* Hf5In3 [P63/mcm], Ta substituting for Hf (8-fold site), 1 in 20: GGA-PBEsol average DOS within approximately ±0.4 eV of the Fermi level 0.832 states/eV per atom
* LaNi2Ga [P63/mmc, hexagonal], (10-10) surface plane, 14.4 Å thick film: HSEsol average DOS within approximately ±0.2 eV of the Fermi level 0.514 states/eV per atom
* ScPd2Zn3 [P6/mmm, hexagonal], platinum-for-palladium substitution (Pt_Pd), 8.33% Pt substitution: vdW-DF3-opt2 average DOS within approximately ±0.4 eV of the Fermi level 0.543 states/eV per atom
* α-cristobalite AlPO4, zinc-for-aluminum substitution (Zn_Al), on 1 of 4 sublattice sites: GGA-PBEsol substitution energy E_sub 6.46 eV